DFT results

1. In₂AuSr₃Ba₃ [P6̄2m]: r²SCAN μ_Ba 0.06 μB, μ_Sr 0.06 μB, μ_Au 0.09 μB
2. RuNbB [P6̄2m]: r²SCAN μ_Ru 0.09 μB
3. ScCl [R3̄m]: r2SCAN+rVV10 μ_Sc 0.39 μB
4. ZnFeSnF6 [C2]: r2SCAN+U μ_Fe 3.43 μB
5. CoEuOSe [P6₃mc]: r²SCAN μ_Eu 6.47 μB, μ_Co -2.12 μB, μ_O -0.19 μB, μ_Se -0.13 μB
6. Ni9CuZn2 [P4/mmm]: r²SCAN μ_Cu 0.06 μB
7. C₄H₁₂CuN₁₀O₈ [P2₁/c]: r2SCAN+rVV10 μ_Cu 0.63 μB
8. Mo2CoPt8 [C2/m]: r²SCAN μ_Mo -0.07 μB, μ_Co 2.20 μB
9. AlPt₆Ni₂ [C2/m]: r²SCAN μ_Ni 0.99 μB
10. MnNiEu₂O₆ [P2₁/c]: r2SCAN+U μ_Eu 6.00 μB, μ_Ni 1.63 μB, μ_Mn 2.73 μB
11. Ni₃CoSc₂ [R3̄m]: r²SCAN μ_Sc -0.19 μB, μ_Co 1.37 μB, μ_Ni 0.23 μB
12. Cu2Cr2O7 [Fdd2]: r2SCAN+U μ_Cu 0.62 μB, μ_Cr -0.72 μB
13. Cu₂CeKF₈ [I422]: r2SCAN+U μ_Ce -0.81 μB, μ_Cu 0.72 μB, μ_F 0.05 μB
14. ScMn₂Tl₃Te₆ [C2/m]: r2SCAN+rVV10 μ_Mn 4.23 μB, μ_Sc 0.05 μB
15. TlPuO3(SeO3) [P1]: r²SCAN μ_Pu 0.98 μB
16. Y2Ti3Si4 [P21/c]: r²SCAN μ_Y 0.04 μB
17. Pt₈Fe₂Ta [C2/m]: r²SCAN μ_Ta -0.08 μB, μ_Fe 3.44 μB
18. IrInSrO₆ [P3̄1c]: r²SCAN μ_Ir 0.76 μB, μ_O 0.12 μB
19. KCo3Fe(PO4)3 [Pnnm]: r2SCAN+U μ_Fe 3.44 μB
20. Co2AlSi [Fm-3m]: r²SCAN μ_Co 0.74 μB, μ_Al -0.03 μB
21. Ba2SrSn2 [P4/mbm]: r²SCAN μ_Ba 0.05 μB, μ_Sr 0.07 μB
22. AlV₆As [Pm3̄]: r²SCAN μ_V 0.16 μB
23. AlPtNi₂ [P4/mmm]: r²SCAN μ_Ni 0.49 μB, μ_Pt 0.11 μB, μ_Al -0.03 μB
24. VMg₃₀CuO₃₂ [P4/mmm]: r2SCAN+U μ_Cu -0.24 μB, μ_V 1.76 μB